1. gallium aluminum oxide (GaAlO₃) (space group R32), R32 chemical order, 12% hetero-pairs: SevenNet-0 (machine-learned potential) enthalpy of formation -2.44 eV per atom
2. gold copper indium antimonide (Au₂CuInSb) (space group P3m1): r2SCAN meta-GGA enthalpy of formation -0.03 eV per atom
3. copper gallium oxide (CuGaO₂) (space group P4mm): DFT-LDA enthalpy of formation -0.92 eV per atom
4. SnGe₃S₄ (space group Cm): DFT (PBEsol) enthalpy of formation -0.34 eV per atom
5. GeSi₂N₄ (space group I4̄2d): DFT (PBE) (remark: doubtful) enthalpy of formation -0.59 eV per atom
6. AgCu₃InBi intermetallic (space group P6̄m2): r2SCAN meta-GGA enthalpy of formation 0.30 eV per atom
7. B₂NAs (space group Amm2): DFT-LDA (remark: doubtful: it includes the strain energy of another functional's geometry) enthalpy of formation 0.01 eV per atom
8. Ru₂Ni₂CuAl₅ intermetallic (space group P2/m): PET-OMat-S (machine-learned potential) enthalpy of formation -0.62 eV per atom
9. Ti₂CdPb intermetallic (space group Imma): PET-OMAD-S (machine-learned potential) enthalpy of formation -0.01 eV per atom
10. PI₃ (space group P6₃): SevenNet-l3i5+D3(BJ) (machine-learned potential) enthalpy of formation -0.36 eV per atom; vs expt.: formation enthalpy -46 kJ/mol (298 K, relative to white phosphorus)
11. PtNi₃Ge₂Si₂ (space group Pm): DFT (PBE) enthalpy of formation -0.44 eV per atom
12. NaCl-type SnAs: r2SCAN meta-GGA enthalpy of formation -0.06 eV per atom
13. strontium hafnium oxide (SrHfO₃) (space group P4/mbm): WC enthalpy of formation -3.57 eV per atom; vs expt.: SrHfO3 (Pnma): formation enthalpy -426.26 kcal/mol (298 K)
14. titanium rhenium sulfide (TiReS₄) (space group P3̄m1): PBE+D3(BJ) enthalpy of formation -0.83 eV per atom
15. cubic GeSe: DFT-LDA enthalpy of formation -0.24 eV per atom; vs expt.: GeSe (Pnma): formation enthalpy -50.3 kJ/mol (298.15 K)
16. Mg2CdZnTe4 (space group Cm): DFT (PBE) enthalpy of formation -0.66 eV per atom
17. titanium tin oxide (Ti₃SnO₈) (space group R3̄): DFT (PBEsol) enthalpy of formation -2.63 eV per atom
18. ZrSi₅N₈ (space group I4̄): DFT (PBEsol) enthalpy of formation -1.12 eV per atom
19. Ga4AsSb3 (space group Amm2), Amm2 order with 42% unlike pairs: MACE-MPA-0 (machine-learned potential) enthalpy of formation -0.19 eV per atom
20. LiCuIn₂ intermetallic (space group F4̄3m): PET-MAD-S 1.6 (machine-learned potential) enthalpy of formation -0.04 eV per atom
21. orthorhombic tridymite (SiO₂) (space group C222₁): DFT (PBEsol) enthalpy of formation -2.88 eV per atom; vs expt.: SiO2 (low-temperature quartz, P3121): formation enthalpy -911.5 kJ/mol (298 K)
22. FeSi (space group P63/mmc), started as wurtzite: vdW-DF (remark: doubtful) enthalpy of formation 0.31 eV per atom; vs expt.: FeSi (FeSi type, P213): formation enthalpy -19.2 kcal/mol
23. NbW (space group Pm-3m): PET-OMAD-S (machine-learned potential) enthalpy of formation -0.02 eV per atom
24. molybdenum tungsten antimonide (MoWSb₂) (space group P3̄m1): DFT (PBE) enthalpy of formation 0.45 eV per atom
25. wurtzite SiGe (space group P63mc): DFT-LDA enthalpy of formation 0.03 eV per atom
26. indium gallium oxide (InGa₃O₆) (space group R3): r2SCAN meta-GGA (remark: doubtful: it includes the strain energy of another functional's geometry) enthalpy of formation -2.01 eV per atom
27. ZrGe₃O₈ (space group Pmmm): MACE-MPA-0 (machine-learned potential) enthalpy of formation -2.13 eV per atom
28. Mo2Ir (space group Fm-3m): MACE-MPA-0 (machine-learned potential) enthalpy of formation 0.54 eV per atom
29. platinum nickel silicide (Pt₃NiSi₄) (space group Cmc2₁): DFT-LDA (remark: doubtful: it includes the strain energy of another functional's geometry) enthalpy of formation -0.68 eV per atom
30. CoPt2Ni (space group Cm): optB88-vdW enthalpy of formation -0.06 eV per atom
31. iron arsenide (Fe₄As) (space group Pm3̄m): DFT-LDA enthalpy of formation 1.07 eV per atom
32. Cd₅ZnS₅Se (space group P2): SevenNet-l3i5 (machine-learned potential) enthalpy of formation -0.66 eV per atom